Computed values

1. Sr₂HfZrO₆ (P4/mcc): LAK (remark: doubtful: it includes the strain energy of another functional's geometry) relative energy E_rel (reference: I4/m ordering) 0.636 meV per atom
2. cubic LaAlO3 (Pm-3m), +2% uniaxial strain along [110], other dimensions held: PBE mean distance to the closest neighbouring atom 2.072 Å, smallest first-neighbour distance of lanthanum 2.696 Å, longest La–X distance (X = first-shell neighbor) 2.750 Å
3. HfO₂ (I4₁/amd), at the lattice parameters of TiO₂: PBE total (electronic + ionic) dielectric constant 13.2 [experiment: unstrained HfO2 (phase not stated): static permittivity 25 (298 K)]
4. BaTl₂ (P6₃/mmc), (0001)-plane biaxial strain: +1.5%: LDA V/N 32.6 Å³ per atom
5. Ge2SiN4 (Cc): HSE06+D3(BJ)-ATM calculated band gap Eg 4.13 eV
6. ordered MoTe₁.₇₅S₀.₂₅ (Cm): LDA (remark: doubtful: it includes the strain energy of another functional's geometry) E_form -0.37 eV atom⁻¹
7. Zr₃NbO₈ (Amm2): PBE (remark: doubtful: it includes the strain energy of another functional's geometry) E_form -3.06 eV atom⁻¹
8. ordered Sc₀.₂₅Al₀.₇₅N (Pm-3m): PBEsol lowest q = 0 optical phonon frequency ν_opt (minus sign if imaginary) 255.2 cm^-1, orientationally averaged electronic relative permittivity εr,∞ 6.646